Simulation summary

| Formula | Space group | Method | Real relative permittivity (n² − k²) at 633 nm | Imaginary permittivity ε″ at 633 nm |
|---|---|---|---|---|
| RhPd6Pt | P4/mmm, no. 123 | DFT (r2SCAN) | -20 | 22 |